Simulation summary

We ran r²SCAN on extra O atom at an interstitial site near the amorphous HfO2/amorphous In2O3 interface (located 0.0 Å from interface 1 within a-HfO2, at q = +2 bonded to 1 Hf + 2 O, at q = -2 bonded to 2 Hf + 1 In) (remark: one site in one model; one charge is only metastable; not converged with the cell's size; the same calculation in HSE06 missed its lab check) and found that its trap energy E_T − E_V for the 0/-1 transition, with respect to the a-In2O3 valence band is 1.29 eV.